Computed values

| Compound | System | Method | Remark | Result |
|---|---|---|---|---|
| amorphous SiO2 with 4.1 OH per nm² | reaction O-[C5H13O2Si]* + HfCp(NMe2)3 → O-Hf(C5H5)(NMe2)2* + [C5H13O2Si]NMe2 (HfCp(NMe2)3 = (cyclopentadienyl)tris(dimethylamido)hafnium) at a full inhibitor layer of trimethoxy(propyl)silane (bound by Si(nPr)(OMe)3 + H* → SiC5H13O2* + CH4O; 2.8 per nm²), less one molecule per cell,, 1.45 nm² cell, gas at 10 Pa | transition-state theory on optB88-vdW//r²SCAN+rVV10 | not checked against measurements; an unconfirmed saddle; one patch of a glass that a learned potential made; the separated products may be too high; the slab has a lower form; with estimated vibrations | log10 of the site-normalised net rate (s⁻¹) at 150 °C, parallel reactions not considered -23.3; log10 of the site-normalised net rate (s⁻¹) at 250 °C, parallel reactions not considered -19.8; log10 of the site-normalised net rate (s⁻¹) at 350 °C, parallel reactions not considered -17.4 |
| Ru(0001) slab with an ordered (2×2) overlayer of O adatoms in threefold hcp positions (¼ monolayer) | Cl atom (bonded to 3 Ru of the surface; one of 2 alike) of reacted PCl3 (split into ClP (on O and Ru) and 2 × Cl (on Ru)), coverage 0.99 per nm² | r²SCAN+rVV10 | other products may be lower | length of the shortest bond from chlorine to surface ruthenium 2.45 Å; maximum Cl–Ru bond distance to the substrate 2.51 Å; vertical distance above the highest heavy atom of the adsorbate-free surface 0.8 Å |
| rutile-type TiO2 with 2 Zr substituted for Ti per 8 formula units | one quasi-random cell, stress-free, space group P1 | r²SCAN+rVV10 | not checked against measurements | O contribution to the valence band maximum 0.98; Ti-projected weight of the conduction band edge 0.91; O-projected weight of the conduction band edge 0.06 |
| hydroxylated monoclinic HfO2 (-111) facet with 2.3 terminal OH and 2.3 μ-OH groups per nm² | C atom (in C6H15O3Si; bonded to 2 H, O and C; one of 3 alike) of the adsorbed product of the step O-H* + Si(OEt)4 → O-Si(OEt)3* + EtOH, coverage 0.76 per nm² | HSE06 ΔSCF on r²SCAN+rVV10 geometries | its lab check passed, but had no case like this; the product may have lower forms | C 1s BE (vs. E_vac of the adsorbate-free surface, one-point calibration to experiment) 291.32 eV |
| interstitial O in amorphous InGaZnO4 of low density (5.24 g/cm³) | at a site where it rests at charge 0 as a peroxide ion, with O bonded to In at 2.15 Å, In at 2.43 Å, and O bonded to In at 2.15 Å, In at 2.23 Å, Fermi level at the conduction band minimum, against ½O2 | HSE06 (relaxed in HSE06) | a learned potential made the glass; not checked against measurements, and a related check on crystals missed; one site in one model; includes a lasting rearrangement of the glass | energy of formation for charge state -1 0.15 eV; energy of formation for charge state -2 -1.45 eV |
| fluorinated (10-10) facet of wurtzite-phase ZnO carrying 11.9 F per square nanometre | ligand transfer F* + SOCl2 → Cl* + SOFCl, which hands Cl to a top Zn atom (originally bonded to 4 F and 1 O), 1.34 nm² cell | HSE06-D3(BJ)//r²SCAN+rVV10 | r2SCAN+rVV10 missed its lab check on barriers; the surface is metastable, as it has a lower form | E_a from the adsorbed state 0.86 eV; E_TS relative to the separated reactants 0.37 eV; reverse activation barrier relative to the adsorbed products 0.60 eV |
| lead- and fluorine-doped TiO2 anatase (1 Pb in place of titanium and 2 F in place of oxygen in 8 formula units) | lowest arrangement found, stress-free, space group P-42m | HSE06 on r²SCAN+rVV10 geometries | not checked against measurements | theoretical energy gap 3.31 eV |
| gaseous GaCl3(SMe2) | name: trichloro(dimethyl sulfide)gallium | ωB97M-V without VV10//ωB97X-D3(BJ) | not checked against measurements | static isotropic electronic polarizability α_iso 17.2 Å³ |
| the reaction SiCl2(CH3)2* → SiCl(CH3)2* + Cl* on Ni(111) | - | optB88-vdW//rev-vdW-DF2 | not checked against measurements | surface reaction energy ΔE, each adsorbate in its own cell -1.04 eV |
| surface reaction Pt(CH2)(CH3)(CO)2(a) → Pt(CH3)(CO)2(a) + CH2(a) over Si-terminated PtSi(011) (axes b < a < c) | - | optB88-vdW//rev-vdW-DF2 | the same calculation in rev-vdW-DF2 missed its lab check | energy barrier for the surface reaction from the adsorbed initial state 0.61 eV |
| TiCl4 adsorbed on the W(110)(2×1)-O surface with O in threefold hollows at 1/2 ML | coverage 0.88 per nm², intact | rev-vdW-DF2 | partly dissociated, with a bond stretched by over 18%; at best metastable, as a reacted form is lower in r2SCAN+rVV10 | length of the shortest adsorbate-to-surface Ti-O bond 2.07 Å |
| SiH2CH3* dissociation into CH3* and SiH2* on the Co/Si-terminated CoSi(100) surface | - | r²SCAN+rVV10//rev-vdW-DF2 | not checked against measurements; the slab's lower magnetic state isn't used | surface reaction energy ΔE, each adsorbate in its own cell 0.14 eV |
| OH/NH-covered β-Si3N4(0001), with 6.0 OH nm⁻² and 6.0 NH nm⁻² | reaction O-H* + Ru(EtCp)2 → O-Ru(EtCp)* + EtCpH (Ru(EtCp)2 = bis(ethylcyclopentadienyl)ruthenium) at a full inhibitor layer of (dimethylamino)trimethylsilane (bound by SiMe3(NMe2) + H* → SiC3H9* + C2H7N; 2.0 per nm²), less one molecule per cell,, 1.50 nm² cell, gas at 10 Pa | transition-state theory on rev-vdW-DF2//r²SCAN+rVV10 | not checked against measurements; from a constrained structure, not a true saddle; the slab has a lower form; with estimated vibrations | log10 of the site-normalised net rate (s⁻¹) at 150 °C, parallel reactions not considered -15.0; log10 of the site-normalised net rate (s⁻¹) at 250 °C, parallel reactions not considered -11.1; log10 of the site-normalised net rate (s⁻¹) at 350 °C, parallel reactions not considered -8.5 |
| amorphous In-Ga-Zn-O (In:Ga:Zn = 1:1:2) | Zn atom (bonded to 4 O at 1.91 to 2.03 Å), defect-free, quenched sample 3 | r²SCAN with semicore states | such values missed their lab check; a learned potential made the glass | ⁶⁷Zn quadrupolar coupling constant C_Q 15.1 MHz |
| hydroxylated (0001) surface of α-Al2O3 at a bridging OH coverage of 15.3 nm⁻² | band of the antisymmetric C-H stretch of CH3 bonded to N (the higher in wavenumber of 2 such; 2 modes per cell) at the reacting site after the step O-H* + SiMe2(NMe2)2 → O-SiMe2(NMe2)* + HNMe2, 1.4 nm² cell | rev-vdW-DF2 | such values missed their lab check in r2SCAN+rVV10; the product may have lower forms | intensity-weighted band center in the harmonic approximation 3024 cm^-1 |
| Hf0.5Zr0.5O2 in the antipolar Pbca structure with a cation-site Si doping level of 6.25% | clamped to the polar phase's (001) plane at +2% biaxial strain, in its own lowest orientation, one quasi-random Hf15Zr15Si2O64 cell | HSE06 on r²SCAN+rVV10 geometries | not checked against measurements | theoretical energy gap (counting any defect levels) 5.27 eV |
| C2H6 adsorbed on H-terminated Si(110), with one H on each top Si atom | coverage 0.80 per nm², intact | r²SCAN+rVV10 | not checked against measurements | adsorption energy (negative if bound) -0.17 eV |
| I atom loss from gaseous SnHI to form SnH | - | ωB97M-V//ωB97X-D3(BJ) | not checked against measurements | bond dissociation energy at 0 K 2.58 eV |
| the aqueous cleavage of the Si-C bond of SiF3-CH2SiH3 (a cluster model of SiC or SiCO) by F⁻ | 3 further explicit waters, etchant at 1 mol/L, an alternative to the lowest path found, associative path | LC-ωPBE-D3(BJ)/SMD//B3LYP-D4 | this method missed its lab check; rough, as a constrained structure stands in for a saddle | ΔG‡ at 25 °C (maximum rise in G from the reactants or any prior minimum) 125.5 kJ/mol |
| one additional F atom incorporated in an amorphous Mo2C matrix | mean over cells | r2SCAN | not checked against measurements; a most stable site has a host atom moved to another place, and a lower one may have been missed; a site's energy may be too low, if the glass itself settled; a learned potential made the glass | zero-point correction to the solution energy at the most stable site (from F2 gas) 0.03 eV |
| gaseous BMe2(SiCl3) | name: dimethyl(trichlorosilyl)borane | ωB97M-V//ωB97X-D3(BJ) | - | RMS radius of the orbital vacated by vertical ionization 2.2 Å |
| gas-phase reaction ScEt3 → ScEt2 + Et | - | a collision-limit estimate on ωB97M(2)//PBE0-D3(BJ) | not checked against measurements | log10 k_∞ (s⁻¹), upper bound, 200 °C -11.9; log10 k_∞ (s⁻¹), upper bound, 300 °C -6.5; log10 k_∞ (s⁻¹), upper bound, 400 °C -2.6 |
| amorphous In-Ga-Zn-O (In:Ga:Zn = 4:1:1) | O atom (bonded to 3 In at 2.06 to 2.09 Å) (the higher in coupling of 2 such), defect-free, quenched sample 1 | HSE06 on r²SCAN geometries | such values missed their lab check; a learned potential made the glass | electric quadrupole coupling constant C_Q of the O-17 nucleus 5.81 MHz |
| CH3I adsorbed on the N/Ti termination of TiN(100) | - | r²SCAN+rVV10//rev-vdW-DF2 | the same calculation in rev-vdW-DF2 missed its lab check | adsorption energy E_ads (negative = bound) -0.63 eV; E_form (ref. CH4(g), HI(g), H2(g)) 0.11 eV |